## Si-terminated MnP-type NiSi(001) with 7.8 O atoms per nm², deposited at random and annealed, avg. of 2 samples in a 103 Å² surface cell, top layer to next (Ni) layer 0.59 Å as cut
r2SCAN results
remark: the bare face reconstructs in this cell
mean Ni-O bond length at the interface with the substrate, added-atom bonds only: 2.03 angstrom
mean Si-O bond length at the interface with the substrate, added-atom bonds only: 1.65 angstrom